DFT results

Cr1 Lu2 O6 V1 (No. 123) by PBE (remark: doubtful) → spin polarization P close to the Fermi level 33.16 %
Cd1 Cu2 O4 Sn1 (No. 164) by PBEsol → spin polarization P close to the Fermi level -35.21 %, largest local spin magnetic moment μ_spin 0.176 μB
Fe2 Ni1 Pd1 (No. 123), on the lattice of Fe2CoNi by PBEsol → spin polarization P close to the Fermi level -63.60 %
Er1 Zn5 (No. 191) by PBEsol → spin polarization P close to the Fermi level -88.46 %, largest local spin magnetic moment μ_spin 2.416 μB